DFT results

| crystal | case | method | remark | result |
|---|---|---|---|---|
| free-standing (110) slab of tetragonal (P42/nmc) ZrO2 with 6 cation layers | indexing cell 3.6 Å × 3.6 Å × 5.2 Å, HCl uptake of 1 per 26 Å² per side | r²SCAN on r²SCAN+rVV10 geometries | not checked against measurements; the bare film is only metastable; it may have no barrier to the lower form; only metastable | total-energy change on adsorption per HCl added to the pristine slab (negative if stabilizing) -1.675 eV |
| free-standing (101) slab of tetragonal (P42/nmc) Hf0.5Zr0.5O2 with 5 cation layers | indexed with a = 3.6 Å, b = 3.6 Å, c = 5.2 Å, alternating Hf/Zr layers, coverage of 5 H2O per 45 Å² surface cell on each side | LDA on r²SCAN+rVV10 geometries | the same calculation in r2SCAN+rVV10 missed its lab check; the bare film is only metastable; it may have no barrier to the lower form; only metastable | total-energy change on adsorption per H2O added to the pristine slab (negative if stabilizing) -1.401 eV |
| a free-standing (001) film of 3 cation layers cut from polar orthorhombic (Pca21) HfO2 | polar axis c, with 1 × (F⁻ added on the positive face and O replaced by F on the negative face) per 26 Å² cell | HSE06 on r²SCAN+rVV10 geometries | not checked against measurements; the bare film is only metastable | ΔE per added surface charge pair vs. the bare slab (HF consumed, H2O released, ΔE < 0 is favorable) -3.958 eV; ionization energy shift with respect to the bare film (referenced to the bulk band edge, average of both faces) -0.08 eV |